At the PBEsol level, KNaNb2O6 in Pm (-2.25% biaxial strain in the (001) plane) (remark: without LO-TO splitting) shows a highest-frequency Γ mode without LO–TO splitting of 869 1/cm.